First-principles data

Pd9Al2Sb (space group P4/mmm) / r2SCAN / real part ε1 of the complex permittivity for 633 nm light: -6.2 / ε2 at 633 nm: 30